{"formula": "BiTaO₄", "sg": "Cmmm, orthorhombic", "xc": "r²SCAN", "remark": "doubtful: it includes the strain energy of another functional's geometry", "enthalpy of formation [eV/atom]": -2.28}
{"formula": "InNbTe₄", "sg": "Imma, orthorhombic", "xc": "r²SCAN", "enthalpy of formation [eV/atom]": -0.34}
{"formula": "MgCuO₂", "sg": "P6̄m2, hexagonal", "xc": "revPBE", "remark": "doubtful: it includes the strain energy of another functional's geometry", "enthalpy of formation [eV/atom]": -1.43}
{"formula": "HfGeSi₂O₈", "sg": "Pmm2, orthorhombic", "xc": "r2SCAN+rVV10", "enthalpy of formation [eV/atom]": -2.52}
{"formula": "HgInGaSe₄", "sg": "Aem2, orthorhombic", "xc": "PET-OMat-S (machine-learned potential)", "enthalpy of formation [eV/atom]": -0.46}
{"formula": "MnNi₃", "sg": "P4/mmm, tetragonal", "xc": "r²SCAN", "remark": "not the ground state; doubtful: it includes the strain energy of another functional's geometry", "enthalpy of formation [eV/atom]": -0.04}
{"formula": "KCdAs", "sg": "P4/nmm", "xc": "LDA", "remark": "doubtful: it includes the strain energy of another functional's geometry", "enthalpy of formation [eV/atom]": -0.45}
{"formula": "Y₄As₂Se₃", "sg": "P6̄m2, hexagonal", "xc": "LDA", "enthalpy of formation [eV/atom]": -1.45}
{"formula": "ordered Cd₀.₇₅Zn₀.₂₅Se", "sg": "Pc, monoclinic", "xc": "LDA", "remark": "doubtful: it includes the strain energy of another functional's geometry", "enthalpy of formation [eV/atom]": -0.54}
{"formula": "Mo3ReTe8", "sg": "Pmm2", "xc": "PET-MAD-S 1.6 (machine-learned potential)", "remark": "doubtful: it includes the strain energy of another functional's geometry", "enthalpy of formation [eV/atom]": -0.20}
{"formula": "ScH₂F", "sg": "P4/mmm, tetragonal", "xc": "SCAN", "enthalpy of formation [eV/atom]": -1.60}
{"formula": "GeBi₂S₂Te₂", "sg": "I4̄m2, tetragonal", "xc": "PBE", "enthalpy of formation [eV/atom]": -0.08}
{"formula": "MgO", "case": "2D form", "xc": "PBE+D3", "enthalpy of formation [eV/atom]": -2.11}
{"formula": "3C-SiC", "xc": "LDA", "remark": "doubtful: it includes the strain energy of another functional's geometry", "enthalpy of formation [eV/atom]": -0.27, "measured": "formation enthalpy -62.7 kJ/mol (3C, 298 K)"}
{"formula": "Sc2GaAlO6", "sg": "R3", "xc": "PW91", "remark": "doubtful: it includes the strain energy of another functional's geometry", "enthalpy of formation [eV/atom]": -3.14}
{"formula": "ordered Ta₀.₁₂₅Nb₀.₈₇₅N", "sg": "Fmm2, orthorhombic", "xc": "LAK", "remark": "doubtful: it includes the strain energy of another functional's geometry", "enthalpy of formation [eV/atom]": -1.26}